Simulation summary

With r²SCAN+D3(BJ), we obtain for a 2D form of monoclinic NbSn₂S₄Se₂ in C2/m (thickness of 2 layers) a density of states within about 0.2 eV of the Fermi level of 0.219 states/eV per atom.

With rVV10, we obtain for a sheet of GaSnTe in R-3m (1 layer) a density of states within about 0.2 eV of the Fermi level of 0.136 states/eV per atom.

With r²SCAN+SOC, we obtain for the (100) surface of tetragonal Ti₃Se in I-4 (d_slab = 10.1 Å) a density of states within about 0.2 eV of the Fermi level of 1.031 states/eV per atom.

With PBEsol, we obtain for the (010) surface of orthorhombic NiIn₂ in Fddd (d_slab = 9.4 Å) a density of states within about 0.2 eV of the Fermi level of 0.482 states/eV per atom.

With OFR2, we obtain for rhombohedral Au₂Cu₃ in R-3m a density of states within about 0.2 eV of the Fermi level of 0.295 states/eV per atom.

With HSE06, we obtain for the (110) surface of FeSi in Pm-3m (9.7 Å film) a density of states within about 0.2 eV of the Fermi level of 0.213 states/eV per atom.

With r2SCAN, we obtain for the (100) surface of TiNiGe2 in P4/nmm (3.7 Å film) a density of states within about 0.2 eV of the Fermi level of 0.918 states/eV per atom.

With PBEsol, we obtain for the (001) surface of orthorhombic TaMoB in Cmcm (d_slab = 4.7 Å) a density of states within about 0.2 eV of the Fermi level of 0.481 states/eV per atom.

With HSE06, we obtain for Y2CuAl3 in P3m1 a density of states within about 0.2 eV of the Fermi level of 0.304 states/eV per atom.

Calculations on the (001) surface of tetragonal Ba₂CuO₄ in I4/mmm (d_slab = 6.4 Å) with PBEsol yield a density of states within about 0.2 eV of the Fermi level of 0.884 states/eV per atom.

Calculations on the (110) surface of tetragonal HfZrAuAg in P4mm (d_slab = 9.8 Å) with HSE06 yield a density of states within about 0.2 eV of the Fermi level of 0.519 states/eV per atom.

Calculations on a (100) film of Ni5Ge (about 11 Å thick, with Pd for the outermost Ni) with HSE06 yield a density of states within about 0.2 eV of the Fermi level of 0.313 states/eV per atom, a spin polarisation near the Fermi level of -18.34 % and a largest spin moment on one atom of 0.844 μB.

Calculations on a (001)-cut slab of Ta₄Mo (slab thickness ca. 8 Å, Miller indices {100} in the underlying cubic lattice, V substitution at the outermost Ta positions) with TM yield a density of states within about 0.2 eV of the Fermi level of 1.166 states/eV per atom.

Calculations on the (100) surface of tetragonal CaPtPdGa₂ in P4/nmm (d_slab = 8.2 Å) with v2-sregTM yield a density of states within about 0.2 eV of the Fermi level of 0.461 states/eV per atom.

With HSE06, we obtain for the (11-20) surface of RuCoNi2 in R-3m (6.3 Å film) a density of states within about 0.2 eV of the Fermi level of 0.242 states/eV per atom, a spin polarisation near the Fermi level of -8.08 % and a largest spin moment on one atom of 2.234 μB.

Calculations on the (11-20) surface of trigonal ordered Ga₀.₅Al₀.₅As in P-3m1 (d_slab = 9.4 Å) with r²SCAN+rVV10+SOC (remark: doubtful: the cell's symmetry or starting geometry may have kept it from a lower structure) yield a density of states within about 0.2 eV of the Fermi level of 0.320 states/eV per atom.

Calculations on the (100) surface of tetragonal SrMgIn₃ in I-4m2 (d_slab = 7.0 Å) with HISS (remark: doubtful) yield a density of states within about 0.2 eV of the Fermi level of 0.537 states/eV per atom.

Calculations on the (001) surface of monoclinic IrPtGe₂ in P2₁/m (d_slab = 12.4 Å) with HSE06 yield a density of states within about 0.2 eV of the Fermi level of 0.282 states/eV per atom.

Calculations on a (110)-cut slab of Ta₂AuAl (about 8 Å thick, with tin in place of the outermost aluminum) with HSE06 yield a density of states within about 0.2 eV of the Fermi level of 0.415 states/eV per atom.

Calculations on the (11-20) surface of rhombohedral CoPt₂Ni in R-3m (d_slab = 6.7 Å) with PBEsol yield a density of states within about 0.2 eV of the Fermi level of 1.319 states/eV per atom, a spin polarisation near the Fermi level of -54.23 % and a largest spin moment on one atom of 2.057 μB.

With HSE06, we obtain for the (100) surface of tetragonal HfZr₂Ga₂ in P4/mbm (d_slab = 3.6 Å) a density of states within about 0.2 eV of the Fermi level of 1.419 states/eV per atom.

Calculations on the (100) surface of Ti3MoGa2 in Cmmm (8.5 Å film) with r2SCAN yield a density of states within about 0.2 eV of the Fermi level of 0.953 states/eV per atom.

Calculations on the (11-20) surface of Mg4Ir2GeSi in P-6m2 (6.3 Å film) with r²SCAN+SOC (remark: doubtful) yield a density of states within about 0.2 eV of the Fermi level of 0.487 states/eV per atom.

With r2SCAN, we obtain for the (001) surface of monoclinic Hf₂V₂C₃ in C2/m (d_slab = 5.0 Å) a density of states within about 0.2 eV of the Fermi level of 0.876 states/eV per atom.

With r2SCAN, we obtain for hexagonal CaVB₄ in P6/mmm a density of states within about 0.2 eV of the Fermi level of 0.378 states/eV per atom.

With r2SCAN, we obtain for the (110) surface of orthorhombic CaY₂Au₂CuIn₃ in Amm2 (d_slab = 5.4 Å) (remark: doubtful) a density of states within about 0.2 eV of the Fermi level of 0.685 states/eV per atom.

Calculations on monoclinic BaPdIn in C2/m with LDA yield a density of states within about 0.2 eV of the Fermi level of 0.669 states/eV per atom.

Calculations on CrCo2Ge in Fm-3m with WC yield a density of states within about 0.2 eV of the Fermi level of 0.598 states/eV per atom, a mean Fermi velocity of 2.080 10⁵ m/s, a spin polarisation near the Fermi level of 98.60 % and a largest spin moment on one atom of 2.065 μB.

With HSE06, we obtain for the (101) surface of tetragonal Sc₅Zn₄Al in P4/mmm (d_slab = 6.5 Å) a density of states within about 0.2 eV of the Fermi level of 0.507 states/eV per atom.

Calculations on the (100) surface of orthorhombic ZrNbSb in Pnma (d_slab = 11.0 Å) with optB88-vdW yield a density of states within about 0.2 eV of the Fermi level of 0.749 states/eV per atom.

With vdW-DF3-opt1, we obtain for tetragonal VW₂Si₆ in I4/mmm a density of states within about 0.2 eV of the Fermi level of 0.274 states/eV per atom.

Calculations on monoclinic Mg₅In₂Sn₂ in C2/m with HSE06 yield a density of states within about 0.2 eV of the Fermi level of 0.342 states/eV per atom.